DFT-PBEsol predicts that Sn2Cu4Sr(101) in I4/mcm has a surface energy of 1.0 J/m^2.
DFT-r2SCAN predicts that the (001) surface of NbB3 in C2/c has a surface energy of 1.4 J/m^2.